Calculated properties

Si(100)-(2×1), with one Br on each dimer atom, one impact of a neutral 15 eV Ar atom, incident along the normal, aimed at a point 0.1 Å from the middle of the widest gap between the top atoms, on a line that passes 1.90 Å from Si 1.2 Å below the top and 0.15 Å from Si 2.5 Å below the top, slab at 0 K
functional: RPBE on r2SCAN geometries
remark: not checked against measurements; a longer run might end differently; one trajectory, not a mean; too near zero to tell its sign
lasting energy change (of the relaxed slab holding the Ar and whatever left it, at rest, over the untouched slab and the free projectile): 0.15 eV